Calculated properties

amorphous SiO₂ (4.1 F nm⁻²), ligand transfer F* + AlH(CH3)2 → H* + AlF(CH3)2, which hands H to a top Si atom (originally bonded to 3 O and 1 F), 1.45 nm² surface cell
functional: HSE06-D3(BJ)//r2SCAN+rVV10
remark: not checked against measurements; one patch of a glass that a learned potential made; the surface is metastable, as it has a lower form
adsorption energy before reaction (negative if bound): -0.71 eV
reaction energy (from the separated reactants to the separated products): -0.51 eV
reaction energy (from the separated reactants to the adsorbed products, before desorption): -0.76 eV
desorption energy of the gaseous product: 0.25 eV